DFT results

With harmonic transition-state theory on r²SCAN+rVV10//rev-vdW-DF2, we obtain for AlH2(acac)* → AlH2* + acac* on Mo(110) (acac: acetylacetonate) (remark: the same calculation in rev-vdW-DF2 missed its lab check on barriers; DFT didn't follow the whole path) a log10 of the forward rate constant in s⁻¹ (200 °C) of 9.2, a log10 of the forward rate constant in s⁻¹ (300 °C) of 9.9, a log10 of the forward rate constant in s⁻¹ (400 °C) of 10.4, a log10 of the backward rate constant in s⁻¹ (300 °C, per site at unit coverages) of 10.3 and a log10 of the reaction probability per collision from the gas (300 °C) of 0.0.
With harmonic transition-state theory on r²SCAN+rVV10//rev-vdW-DF2, we obtain for *HCN → *CH + *N on Ru(0001) predosed with fluorine to 7.9 atoms nm⁻² (periodic surface cell of 1.02 square nanometres) (remark: the same calculation in rev-vdW-DF2 missed its lab check on clean surfaces' barriers; the layer rearranges into a higher form than its reference, and a lower one may exist; the barrier may be too low, as DFT didn't follow the whole path) a log10 of the forward rate constant in s⁻¹ (200 °C) of 3.6, a log10 of the forward rate constant in s⁻¹ (300 °C) of 5.1, a log10 of the forward rate constant in s⁻¹ (400 °C) of 6.2 and a log10 of the backward rate constant in s⁻¹ (300 °C, per site at unit coverages) of -6.5.